formula; system; theory; remark; harmonic wavenumber [cm-1]
OH-terminated α-cristobalite SiO2(101) with 4.9 single Si-OH groups per nm²; band of the C-H stretch of CH3 bonded to N (one mode per cell) at the reacting site after the step O-H* + HfCp(NMe2)3 → O-Hf(NMe2)3* + CpH, 1.6 nm² cell; PBEsol; "such values missed their lab check in r2SCAN+rVV10; the product may have lower forms"; 3057